DFT results

Q: What does MACE-MPA-0 (machine-learned potential) give for AlGa2ScO6 (P-6m2, No. 187)?
A: The Hill-averaged shear modulus GH is 56.72 GPa, the modulus of elasticity (Hill average) is 153.2 GPa, the elastic stiffness coefficient c11 is 257.9 GPa, the elastic stiffness coefficient c12 is 202.3 GPa, the elastic stiffness coefficient c13 is 83.22 GPa and the elastic stiffness coefficient c33 is 291.2 GPa.

Task: estimate the PBE result for Na4B2O5 (C2/c) (-1% biaxial strain in the (100) plane).
Answer: longest center-to-vertex distance in the O coordination polyhedron 1.450 Å and relative change in the (100) interplanar spacing 0.734 %

Q: What does LAK give for ditantalum pentoxide (Pmmn, No. 59) (remark: doubtful: it includes the strain energy of another functional's geometry)?
A: The E_f is -3.21 eV atom⁻¹.
In the lab, Ta2O5 (phase not stated) shows a formation enthalpy of -2090 kJ/mol (298 K).

Q: What does SevenNet-0 (machine-learned potential) give for HfZnO3 (R3c, No. 161)?
A: The K0 is 182 GPa.